delafossite CuCoO$_2$ (space group R-3m) / DFT-r2SCAN / formation energy per atom -1.11 eV/atom
monoclinic zirconia, $\mathrm{F_{i}}$ center / the study of a defect in HSE06 (with r2SCAN's lattice and size correction) / HSE06 donor ionization energy 3.38 eV / HSE06 acceptor ionisation energy of the defect, measured from the top of the valence band 1.88 eV / ionisation energy of the defect's deepest level with respect to the nearer band edge (HSE06) 1.88 eV
triclinic Mg$_8$Al$_8$O$_7$N$_8$Se (space group P1) / DFT-HSE06 / formation energy per atom -1.93 eV/atom
rhombohedral Co$_4$Al$_3$Sn (space group R-3m) / DFT-r2SCAN / net magnetization 0.00 μ_B/atom
rhombohedral Ag$_3$SbSe$_3$ (space group R3c) / r2SCAN+rVV10 / net magnetization 0.00 μ_B/atom
hexagonal Ti$_2$Al$_3$C$_4$ (space group P6$_3$/mmc) / DFT-r2SCAN / net magnetization 0.00 μ_B/atom
orthorhombic Cs$_2$HfO$_3$ (space group Cmcm) / DFT-HSE06 / calculated bandgap energy 5.38 eV
triclinic CaPb$_{15}$Tm$_8$Sb$_8$O$_{48}$ (space group P1) / r2SCANh / density 9.28 g cm⁻³ / decomposition energy (negative if stable) 26 meV atom⁻¹
monoclinic In$_2$SnSe$_4$ (space group Cc) / r2SCAN+rVV10 / density 5.44 g cm⁻³ / decomposition energy (negative if stable) 29 meV atom⁻¹ / cohesive energy (E$_{coh}$) 3.38 eV/atom
trigonal ScCo$_3$Al$_2$ (space group P-3m1) / DFT-PBEsol / bulk modulus K 170 GPa
(1 0 0)-oriented orthorhombic TaZnAl surface (space group Amm2) / DFT-r2SCAN (remark: on the Ta side of (100), with the saddle 1.81 eV below the gas) / activation barrier E$_a$ for dissociative adsorption of CO$_2$(g) calculated with the r2SCAN functional 0.00 eV
(1 1 0)-oriented B2 TiOs surface / DFT-r2SCAN (remark: on (110), O next to Ti, H to Os and Ti) / r2SCAN activation energy for dissociation of adsorbed H$_2$O 0.30 eV / DFT-r2SCAN transition-state energy for bond cleavage in H$_2$O -0.505 eV